DFT results

Calculations on a surface O atom (bonded to Ga and In, and to Mg of the adsorbate; 0.1 Å below the adsorbate-free surface's top heavy atom) beside intact adsorbed MgCp2 on clean a-InGaZnO₄ slab (coverage 0.86 × 10¹⁴ cm⁻²) with r²SCAN+rVV10 (remark: one small patch, and a learned potential made the glass; partly dissociated, with a bond stretched by over 18%; at best metastable, as a reacted form is lower) yield an interatomic distance between bonded O and Ga atoms of 1.84 Å, an interatomic distance between bonded O and In atoms of 2.04 Å and an interatomic distance of the O-Mg bond (substrate to adsorbate) of 1.93 Å. Calculations on a surface O atom (bonded to Ga, and to Si of the adsorbate; accepting 2 H bonds from O; 0.5 Å below the adsorbate-free surface's top heavy atom) beside the adsorbed product of the step O-H* + SiMe3(NMe2) → O-SiMe3* + HNMe2 on hydroxylated β-Ga₂O₃(010) (5.8 terminal OH/nm², 5.8 bridging OH/nm²) (coverage 0.73 × 10¹⁴ cm⁻²) with r²SCAN+rVV10 (remark: the product may have lower forms) yield an interatomic distance between bonded O and Ga atoms of 1.88 Å, an interatomic distance of the O-Si bond (substrate to adsorbate) of 1.66 Å and a shortest accepted hydrogen-bond distance r(H···A) with O as donor of 1.84 Å. Calculations on a surface O atom (bonded to Ga, and to Hf of the adsorbate; level with the adsorbate-free surface's top heavy atom) beside the adsorbed product of the step O-H* + HfCl4 → O-HfCl3* + HCl on (110)-oriented GaAs whose outermost Ga atoms each carry one OH and whose outermost As atoms each carry one H (coverage 0.74 × 10¹⁴ cm⁻²) with r²SCAN+rVV10 (remark: the surface is metastable, as it has a lower form; the product may have lower forms) yield an interatomic distance between bonded O and Ga atoms of 1.82 Å and an interatomic distance of the O-Hf bond (substrate to adsorbate) of 1.89 Å. With r²SCAN+rVV10, we obtain for a surface O atom (bonded to Ga, and to Si of the adsorbate; 0.1 Å above the adsorbate-free surface's top heavy atom) beside the adsorbed product of the step O-H* + SiMe3(NMe2) → O-SiMe3* + HNMe2 on (3OH + H₂O)/GaN(0001) with one adsorbate on each top-layer Ga (coverage 0.95 × 10¹⁴ cm⁻²) (remark: the slab has an unscreened polarization field; the surface is metastable, as it has a lower form; the product may have lower forms) an interatomic distance between bonded O and Ga atoms of 1.81 Å and an interatomic distance of the O-Si bond (substrate to adsorbate) of 1.64 Å.